DFT results

the reaction AlBrCl* → AlCl* + Br* on Al-terminated D023-ZrAl3(110) by RPBE//rev-vdW-DF2 -> activation energy from the adsorbed reactant 0.18 eV
AlHF₂* → AlF₂* + H* on the Al-terminated Ni₂Al₃(101̄1) surface by r2SCAN+rVV10//rev-vdW-DF2 (remark: the same calculation in rev-vdW-DF2 missed its lab check) -> activation energy from the adsorbed reactant 0.58 eV, ETS − E(gas-phase reactant) -2.02 eV